DFT results

IrO$_2$ (iridium oxide) [P4$_2$/mnm], H at a vacancy trap on the O sublattice by RPBE on rescaled r²SCAN geometries (remark: not checked against measurements) => log₁₀(N$_{vac}$/N$_{host}$) for a trapped H fraction of 0.5 at T = 100 °C -11.6, log₁₀(N$_{vac}$/N$_{host}$) for a trapped H fraction of 0.5 at T = 400 °C -6.5, log₁₀(N$_{vac}$/N$_{host}$) for a trapped H fraction of 0.5 at T = 800 °C -4.2
ScAl [Pm-3m], H trapped at a vacancy of Al by DFT-r2SCAN (remark: not checked against measurements) => log₁₀(N$_{vac}$/N$_{host}$) for a trapped H fraction of 0.5 at T = 100 °C -9.4, log₁₀(N$_{vac}$/N$_{host}$) for a trapped H fraction of 0.5 at T = 400 °C -5.4, log₁₀(N$_{vac}$/N$_{host}$) for a trapped H fraction of 0.5 at T = 800 °C -3.6
Pt (platinum) [Fm$\bar{3}$m], one hydrogen atom captured by a single vacancy by RPBE on rescaled r²SCAN geometries (remark: not checked against measurements; run without spin, though r2SCAN would give the crystal moments) => log₁₀(N$_{vac}$/N$_{host}$) for a trapped H fraction of 0.5 at T = 100 °C -6.8, log₁₀(N$_{vac}$/N$_{host}$) for a trapped H fraction of 0.5 at T = 400 °C -3.7, log₁₀(N$_{vac}$/N$_{host}$) for a trapped H fraction of 0.5 at T = 800 °C -2.3
RuAl (ruthenium aluminide) [Pm$\bar{3}$m], H at a vacancy trap on the Ru sublattice by r²SCAN+rVV10 on rescaled r²SCAN geometries (remark: not checked against measurements) => log₁₀(N$_{vac}$/N$_{host}$) for a trapped H fraction of 0.5 at T = 100 °C -8.4, log₁₀(N$_{vac}$/N$_{host}$) for a trapped H fraction of 0.5 at T = 400 °C -4.8, log₁₀(N$_{vac}$/N$_{host}$) for a trapped H fraction of 0.5 at T = 800 °C -3.2
TaN (tantalum nitride) [P$\bar{6}$m2], H at a vacancy trap on the N sublattice by RPBE on rescaled r²SCAN geometries (remark: not checked against measurements) => log₁₀(N$_{vac}$/N$_{host}$) for a trapped H fraction of 0.5 at T = 100 °C -10.1, log₁₀(N$_{vac}$/N$_{host}$) for a trapped H fraction of 0.5 at T = 400 °C -6.0, log₁₀(N$_{vac}$/N$_{host}$) for a trapped H fraction of 0.5 at T = 800 °C -4.3
Ni (nickel) [Fm$\bar{3}$m], one hydrogen atom captured by a single vacancy, FM by r²SCAN on rescaled RPBE geometries (remark: not checked against measurements; this functional tends to overestimate metals' moments) => log₁₀(N$_{vac}$/N$_{host}$) for a trapped H fraction of 0.5 at T = 100 °C -5.3, log₁₀(N$_{vac}$/N$_{host}$) for a trapped H fraction of 0.5 at T = 400 °C -3.4, log₁₀(N$_{vac}$/N$_{host}$) for a trapped H fraction of 0.5 at T = 800 °C -2.4
Ti$_2$AlN [P6$_3$/mmc], H at a vacancy trap on the N sublattice by RPBE on rescaled r²SCAN geometries (remark: not checked against measurements) => log₁₀(N$_{vac}$/N$_{host}$) for a trapped H fraction of 0.5 at T = 100 °C -13.3, log₁₀(N$_{vac}$/N$_{host}$) for a trapped H fraction of 0.5 at T = 400 °C -7.4, log₁₀(N$_{vac}$/N$_{host}$) for a trapped H fraction of 0.5 at T = 800 °C -4.7
Ti$_2$AlC [P6$_3$/mmc], H at a vacancy trap on the Al sublattice by DFT-r2SCAN (remark: not checked against measurements) => log₁₀(N$_{vac}$/N$_{host}$) for a trapped H fraction of 0.5 at T = 100 °C -11.0, log₁₀(N$_{vac}$/N$_{host}$) for a trapped H fraction of 0.5 at T = 400 °C -6.3, log₁₀(N$_{vac}$/N$_{host}$) for a trapped H fraction of 0.5 at T = 800 °C -4.0
IrAl [Pm$\bar{3}$m], H at a vacancy trap on the Al sublattice by PBEsol on rescaled r²SCAN geometries (remark: not checked against measurements; the real crystal is probably full of vacancies, unlike this ideal one) => log₁₀(N$_{vac}$/N$_{host}$) for a trapped H fraction of 0.5 at T = 100 °C -14.3, log₁₀(N$_{vac}$/N$_{host}$) for a trapped H fraction of 0.5 at T = 400 °C -8.4, log₁₀(N$_{vac}$/N$_{host}$) for a trapped H fraction of 0.5 at T = 800 °C -5.7